Computed values

BiAl3O6 [Cm] by SevenNet-l3i5 (machine-learned potential) => E_f -2.37 eV atom⁻¹
WGeSi [I4mm] by DFT-PBEsol => E_f -0.21 eV atom⁻¹
SrAl2Si2 [P-3m1] by DFT-r2SCAN (remark: doubtful: it includes the strain energy of another functional's geometry) => E_f -0.36 eV atom⁻¹
BaFe2HfO6 [P4/mmm] by DFT-PBEsol => E_f -2.04 eV atom⁻¹
InGaAsSb [Pmm2] by DFT-PBE => E_f -0.18 eV atom⁻¹
TaW2N3 [Amm2] by DFT-PBEsol => E_f -0.65 eV atom⁻¹
TiTaVSi6 [P2] by PET-MAD-S 1.6 (machine-learned potential) => E_f -0.48 eV atom⁻¹
SnZrSSe3 [P3m1] by PBE+D3(BJ) => E_f -0.93 eV atom⁻¹
RuCu [C2/m] by revTPSS (remark: doubtful: it includes the strain energy of another functional's geometry) => E_f 0.24 eV atom⁻¹
WMo3N4 [P-3m1] by DFT-PBE => E_f -0.35 eV atom⁻¹
Mg15La6Mn8C [Fm-3m] by DFT-PBE => E_f 0.18 eV atom⁻¹
PdCuAl4 [P4/mmm] by DFT-PBE => E_f -0.26 eV atom⁻¹